Q: What does PBE0-D3(BJ)//ωB97X-D3(BJ) give for the gas-phase formation of Cu(CH₃) and Ga(CH₃)₂Cl from CuCl and Ga(CH₃)₃ via ligand exchange (remark: not checked against measurements)?
A: The reaction enthalpy at 298 K is -10.9 kJ/mol.

Q: What does PBEsol ΔSCF on HSE06 geometries give for a Ga atom (bonded to 5 O at 1.87 to 2.04 Å; bonded to the added O; 3.0 Å into the amorphous InGaZnO4 from the interface) at interstitial O (charge -2; 1.8 Å into the amorphous InGaZnO4 from the interface) in a stack of amorphous InGaZnO₄ with an amorphous SiO₂ overlayer (remark: atoms' shifts narrowly missed their lab check; one small model of the interface; includes a wider rearrangement of the stack)?
A: The core-level Ga 2p binding-energy shift (relative to the mean line inside the amorphous InGaZnO4 without the defect) is -0.91 eV, the initial-state part of the Ga 2p shift (relative to the mean line inside the amorphous InGaZnO4 without the defect) is -1.00 eV and the final-state (screening) part of the Ga 2p shift (relative to the mean line inside the amorphous InGaZnO4 without the defect) is 0.09 eV.

Task: estimate the PBEsol ΔSCF on r²SCAN+rVV10 geometries result for a surface Co atom (bonded to 9 Co, and to 3 C of the adsorbate; level with the adsorbate-free surface's top heavy atom) beside intact adsorbed Mo(C6H6)2 on clean (0001) surface of cobalt (coverage = 1.19/nm2) (remark: its lab check passed, but had no case like this; partly dissociated, with a bond stretched by over 18%; its calibration, in a metal, may not carry over; about the mean of a spin-split line).
Answer: core-level Co 2p3/2 binding energy (from the Fermi level, calibrated to one measured line) 778.33 eV

Q: What does r²SCAN+rVV10 give for magnesium cluster (n = 3) on a bare GaAs(110) substrate (adsorption only, no surface reaction) (remark: this method missed its lab check; may include a change of the surface itself; the flat form isn't level)?
A: The energy of the heaped or upright form less the flat-lying form is 1.73 eV.

Q: What does self-consistent HSE06 on r²SCAN+rVV10 geometries give for an MFM capacitor at V = 0 (film: Pca21 ZrO₂ (001), both electrodes: Pd (111)) (single-domain slab with 8 cation planes, fcc palladium strained to fit it, atomically abrupt interfaces, polarization measured from the cubic fluorite structure) (remark: not checked against measurements; the electrode is strained by up to 5.9%; a hybrid is unreliable in the metal)?
A: The out-of-plane electric field in the film (negative if it opposes the polarization) is 4.1 MV/cm.

Task: estimate the ωB97M-V/SMD//B3LYP-D4 result for SiH(GeH₃)(OH)-GeH₃ + NH₄⁺/F⁻ (aqueous Si–Ge cleavage, SiGe cluster model) (3 extra explicit H2O, [preassociated etchant] = 1 M, associative mechanism) (remark: this method missed its lab check).
Answer: Gibbs energy of the reactant complex relative to the separated reactants (25 °C) 18.2 kJ/mol, Gibbs energy of the first intermediate relative to the separated reactants (adduct, 25 °C) 29.6 kJ/mol, Gibbs energy of the second transition state relative to the separated reactants (Si-Ge breaks, 25 °C) 40.5 kJ/mol, Gibbs energy of the second intermediate relative to the separated reactants (with the bond broken and a new group on the center, 25 °C) 28.6 kJ/mol, Gibbs energy of the third transition state relative to the separated reactants (H transfer, 25 °C) 32.1 kJ/mol and Gibbs energy of the product complex relative to the separated reactants (25 °C) -58.3 kJ/mol

Task: estimate the GGA-PBEsol result for a lead adatom on platinum (111) (remark: the same calculation in r2SCAN+rVV10 missed its lab check on metal adatoms).
Answer: adsorption energy from the free atom (negative if bound) -5.063 eV

Task: estimate the r²SCAN+rVV10 result for the reaction O-H* + BH3 → O-BH2* + H2 (first ligand exchange) on hydroxylated monoclinic HfO₂(-111), with 2.3 terminal OH and 2.3 bridging OH per nm² (in-plane supercell area of 1.31 nm²) (remark: other bonds change too; charges from the smooth valence density).
Answer: Bader charge of the reacting B atom at the transition state 1.99 e

Task: estimate the RPBE//rev-vdW-DF2 result for the reaction ZrCpCl3* + Si* → ZrCpCl2* + SiCl* on Si-terminated ZrSi2(021) (axes c < a < b) (remark: this method puts whole depositions too far uphill).
Answer: reaction energy (each species adsorbed separately) -0.66 eV

Task: estimate the ωB97M-V//r²SCAN+rVV10 result for the reaction H2O(g) + H* → OH* + H2(g) (exchange with a surface group; the molecule's H atom bonds to the surface group's H atom, and the rest of the molecule stays on the surface) at a surface In atom on otherwise clean InN(11-20) (1.40 nm² cell) (remark: not checked against measurements; a higher saddle may lie on the way; the barrier may be largely the molecule's release from another site; the saddle covers only part of the step).
Answer: activation barrier (from the adsorbed state) 1.59 eV, transition-state energy (relative to the separated reactants) 0.07 eV, reverse barrier (from the adsorbed products) 0.00 eV and overall barrier (largest rise from any state to a later one, desorption included) 1.75 eV

Task: estimate the PBEsol on HSE06 geometries result for In substituting for Ga paired with a missing Ga atom (In_Ga–V_Ga) in β-gallium(III) oxide (space group C2/m, no. 12) (charge state -2, total spin 1/2, on two Ga sites coordinated by 4 and 6 O atoms at average distances of 1.84 and 2.00 Å respectively, approximate point group Cs).
Answer: net spin on all the Ga atoms -0.02 electrons, net spin on all the In atoms 0.00 electrons and net spin on all the O atoms 1.02 electrons

Task: estimate the r²SCAN+rVV10//rev-vdW-DF2 result for the reaction Ru(cymene)(chd)* + O* → Ru(cyclo[C(CH(CH3)2)CHCHC(CH2)CHCH])(chd)* + OH* on Ru(0001) precovered with 5.0 O per nm² (1.59 nm² cell, chd: 1,3-cyclohexadiene, cymene: p-cymene) (remark: the same calculation in rev-vdW-DF2 missed its lab check on clean surfaces' barriers).
Answer: activation barrier from the separately adsorbed reactants 1.35 eV

Q: What does rev-vdW-DF2 give for the reaction SiH3N(CH3)2* → N(CH3)2* + SiH3* on Ni-terminated δ-Ni2Si(100) (axes b < a < c) precovered with 5.7 CO per nm² (1.05 nm² cell) (remark: this method missed its lab check on clean surfaces' barriers; the layer rearranges into a higher form than its reference, and a lower one may exist; only an estimate, as no saddle converged)?
A: The energy of the transition state relative to the gas-phase reactant is -0.77 eV and the energy of the transition state less that on the clean surface, both relative to the gas is 0.60 eV.

Task: estimate the ωB97M-V/SMD//B3LYP-D4 result for SiH₂(GeH₃)-GeH₃ + NH₄⁺/F⁻ (aqueous Si–Ge cleavage, SiGe cluster model) (3 extra explicit H2O, [preassociated etchant] = 1 M, associative mechanism) (remark: this method missed its lab check).
Answer: Gibbs energy of the reactant complex relative to the separated reactants (25 °C) 27.0 kJ/mol, Gibbs energy of the first transition state relative to the separated reactants (Si-F forms, 25 °C) 68.5 kJ/mol, Gibbs energy of the first intermediate relative to the separated reactants (adduct, 25 °C) 49.3 kJ/mol, Gibbs energy of the second intermediate relative to the separated reactants (with the bond broken and a new group on the center, 25 °C) 69.2 kJ/mol, Gibbs energy of the third intermediate relative to the separated reactants (with the bond broken and a new group on the center, 25 °C) 69.9 kJ/mol and Gibbs energy of the fourth transition state relative to the separated reactants (H transfer, 25 °C) 86.1 kJ/mol

Q: What does transition-state theory on r²SCAN+rVV10 give for the reaction N-H* + Mn(iPr-amd)2 → N-Mn(iPr-amd)* + HiPr-amd (first ligand exchange; iPr-amd = N,N'-diisopropylacetamidinato) on beta-Si₃N₄ (0001) surface, 6.0 NH₂/nm² + 6.0 NH/nm² (A = 1.50 nm² per surface cell) (remark: this method missed its lab check on barriers; a higher saddle may lie on the way; the products lie above the transition state)?
A: The log10 of the rate constant of crossing the barrier in s⁻¹ (from the adsorbed state, 100 °C) is 8.3, the log10 of the rate constant of crossing the barrier in s⁻¹ (from the adsorbed state, 200 °C) is 9.2, the log10 of the rate constant of crossing the barrier in s⁻¹ (from the adsorbed state, 300 °C) is 9.9 and the log10 of the rate constant of crossing the barrier in s⁻¹ (from the adsorbed state, 400 °C) is 10.3.

Task: estimate the GGA-PBEsol result for the band of the bend of SiH bonded to two Ge and Si (the higher in wavenumber of 2 such; one mode per cell) at the reacting site before the step Cl* + H* → HCl(g) (at neighbouring atoms of two dimers in one row (Si-Cl and Si-H)) on otherwise clean Si0.25Ge0.75(001)-2×1 (in-plane cell area of 2.5 nm²).
Answer: harmonic wavenumber 576 cm-1

Q: What does binary-encounter-Bethe (BEB) theory on G0W0 levels//ωB97X-D3(BJ) give for gaseous AlMe2(NiPr2) (name: (diisopropylamido)dimethylaluminium) (remark: not checked against measurements)?
A: The electron-impact ionization rate coefficient (Maxwellian electrons, kT = 2 eV) is 7.9e-16 m³/s, the electron-impact ionization rate coefficient (Maxwellian electrons, kT = 3 eV) is 6.2e-15 m³/s, the electron-impact ionization rate coefficient (Maxwellian electrons, kT = 5 eV) is 4.1e-14 m³/s and the electron-impact ionization rate coefficient (Maxwellian electrons, kT = 10 eV) is 2.1e-13 m³/s.

Q: What does r²SCAN+rVV10//rev-vdW-DF2 give for the decomposition of surface-bound MoI₄ to surface-bound MoI₃ and I on Mo(110) with 14.3 coadsorbed Al atoms per nm² (in-plane cell area 1.12 nm²) (remark: the same calculation in rev-vdW-DF2 missed its lab check on clean surfaces' barriers)?
A: The activation barrier from the adsorbed reactant is 0.18 eV and the energy of the transition state relative to the gas-phase reactant is -4.39 eV.

Task: estimate the DD-PBE0 on r²SCAN geometries result for Ir interstitial in a-Na₂Si₂O₅ (defect charge +1, EF at mid-gap, mean over cells (lowest-energy site in each)) (remark: not checked against measurements; a learned potential made the glass).
Answer: solution energy (against a free Ir atom) -3.59 eV

Task: estimate the CCSD(T)//ωB97X-D3(BJ) result for the gas-phase formation of Ti(C₂H₅)(CH₃)Cl₂ and Al(C₂H₅)₂Cl from Ti(CH₃)Cl₃ and Al(C₂H₅)₃ via ligand exchange (remark: not checked against measurements).
Answer: reaction enthalpy at 298 K -8.1 kJ/mol

Task: estimate the r²SCAN result for P on Si's site next to P on Si's site in ZrSiO4 (space group I41/amd) (in its lowest form at each charge) (remark: the pair may not be bound; not checked against measurements).
Answer: relaxation volume (charge +2, Fermi level at the valence band top) -2.7 Å³, relaxation volume (charge +2, Fermi level at the conduction band bottom) 6.1 Å³, slope of the formation energy with tensile biaxial strain in the (001) plane (charge +2, Fermi level at the valence band top) -24 meV/%, slope of the formation energy with tensile strain under uniaxial stress along [100] (charge +2, Fermi level at the valence band top, minimum over orientations) -12 meV/% and slope of the formation energy with tensile strain under uniaxial stress along [100] (charge +2, Fermi level at the valence band top, maximum over orientations) -10 meV/%

Task: estimate the PBEsol at r²SCAN's lattice result for Mn substituting for Ga paired with S substituting for N (Mn_Ga–S_N) in wurtzite gallium(III) nitride (space group P6₃mc, no. 186) (q = +1, point group Cs).
Answer: mean distance from S to 3 Ga neighbours (for the defect's S) 2.249 Å

Q: What does TASK give for vacant O site near the boundary between non-crystalline ZrO₂ and non-crystalline Al₂O₃ (1.8 Å into the a-ZrO₂ from interface 1) (remark: one site in one model; the glass itself may hold the carrier; the same calculation in HSE06 missed its lab check)?
A: The transition level above valence band of amorphous ZrO2 (+1/0) is 4.16 eV.

Q: What does optB88-vdW//rev-vdW-DF2 give for the reaction TiF4(g) + 7/2 SiCl4(g) + 15/2 H2(g) → TiSi2(s) + SiHF3(g) + 1/2 SiF2(g) + 14 HCl(g) (remark: this method missed its lab check, putting depositions too far uphill)?
A: The electronic reaction energy is 11.03 eV, the reaction free energy with each gas at 1 bar (200 °C) is 8.20 eV, the reaction free energy with each gas at 1 bar (300 °C) is 7.61 eV and the reaction free energy with each gas at 1 bar (400 °C) is 7.01 eV.

Q: What does GGA-PBEsol give for a perfect crystal of C11b MoSi2 (normal tension on (112) at 0 K, lateral lattice clamped, no shear, smallest repeating cell (slip-free)) (remark: not checked against measurements)?
A: The ideal tensile strength (the highest normal stress) is 36.5 GPa.

Task: estimate the PBEsol ΔSCF on r²SCAN+rVV10 geometries result for a Zr atom (in Cl3Zr; bonded to 3 Cl, and to N of the surface) of the adsorbed product of the step ZrCl4 → ZrCl3* + Cl* on clean TiN(100) (coverage = 0.86/nm2) (remark: not checked against measurements; the product may have lower forms; less sure for a transition metal in a compound).
Answer: core-level Zr 3d5/2 binding-energy shift (relative to Zr bonded to 4 Cl in gaseous ZrCl4, after adding the adsorbate-free surface's work function) -5.86 eV

Task: estimate the G0W0@ωB97X-D3(BJ)//ωB97X-D3(BJ) result for gaseous AlBr3(CO) (name: tribromo(carbonyl)aluminium) (remark: not checked against measurements).
Answer: binding energy of occupied level 2 (counted from the highest, with levels of like energy grouped) 11.2 eV, binding energy of occupied level 3 (counted from the highest, with levels of like energy grouped) 11.3 eV, binding energy of occupied level 4 (counted from the highest, with levels of like energy grouped) 12.7 eV, binding energy of occupied level 5 (counted from the highest, with levels of like energy grouped) 14.1 eV, binding energy of occupied level 6 (counted from the highest, with levels of like energy grouped) 17.9 eV and binding energy of occupied level 7 (counted from the highest, with levels of like energy grouped) 18.7 eV

Task: estimate the r²SCAN result for a missing P atom paired with a H interstitial (V_P–Hᵢ) in 3C-gallium(III) phosphide (charge +2, C3v symmetry, local vibrational mode: the highest of 2, mainly a stretch of Ga-H) (remark: the neighbours' giving way would lower it by roughly 1%).
Answer: anharmonic fundamental wavenumber (along this mode alone) 1445 cm-1, anharmonic first-overtone wavenumber 2786 cm-1, anharmonic fundamental wavenumber (with D in place of H) 1050 cm-1, anharmonic H/D wavenumber ratio 1.376 and anharmonic change of the wavenumber (from the harmonic one) -6.8 %

Task: estimate the LAK on r²SCAN geometries result for an O atom (bonded to 1 In, 1 Ga and 2 Zn; 3.95 Å from the defect) at interstitial H (charge -1; as a hydroxyl; nearest metals Zn at 2.3 Å, Zn at 2.5 Å, Zn at 2.5 Å, Zn at 2.6 Å and Zn at 2.9 Å) in a-InGaZnO (In:Ga:Zn = 1:1:4) (remark: such values missed their lab check; a learned potential made the glass; metals trap two of the electrons, and in HSE06 such forms are almost never as stable as charge +1; includes a lasting rearrangement of the glass).
Answer: quadrupole coupling C_Q of ¹⁷O 1.90 MHz

Q: What does DD-r²SCAN give for Ti substituting for Zn (Ti_Zn) in sphalerite (zinc sulphide) (minimum-energy configuration at every charge state) (remark: not checked against measurements)?
A: The isotropic principal value of the elastic dipole (positive if it expands the crystal) (charge 0) is 4.1 eV.

Task: estimate the PBEsol on r²SCAN+rVV10 geometries result for a shorted metal-ferroelectric-metal structure of Pca2_1 Hf₀.₅Zr₀.₅O₂(001) with Ti-terminated TiN(111) as top and bottom electrodes (8 cation planes thick, ordered alloy, rock-salt TiN strained to fit the film, abrupt single-domain model, polarization counted from cubic fluorite, with Nb in place of the metal of the electrode's first plane at its top interface, at the top electrode) (remark: the same calculation in r2SCAN+rVV10 missed its lab check; includes any change in the interface's bonding).
Answer: change in the electron barrier on polarization switching (pointing away from the electrode minus toward it) -0.76 eV

Task: estimate the r²SCAN+rVV10 result for the etch step F2(g) → F (on a further Si) + F (on the site's own Si), with the surface's Si-Si (the named bond) parted (the first reaction of F2 near the Si-Si back bond of (*O)(*Si)(*SiF)SiF; O inserted in one of its back bonds) on Si(100)-(2×1), with one F on each dimer atom (1.18 nm² cell) (remark: this method missed its lab check on barriers; another bond may react more easily; no saddle was found; the barrier from the intact adsorbed state is unknown).
Answer: activation barrier (from the start of the path) 0.00 eV